Computed values

Calculations on the band of the Si-O stretch of OH bonded to Hf and Si (mixed with the motion of the slab's own bonds; one mode per cell) at the reacting site after the step O-H* + Hf(OMe)4 → O-Hf(OMe)3* + MeOH on low-cristobalite SiO2(101) (single-silanol coverage: 4.9 nm⁻²) (1.6 nm² surface cell) with r2SCAN+rVV10 (remark: the product may have lower forms) yield a bond length averaged over the stretching bonds of 1.665 Å, a bond-parallel Cartesian force constant k∥ between the two bonded atoms of 20.2 eV/Å² and a weight of the assigned motion in the band of 67 %.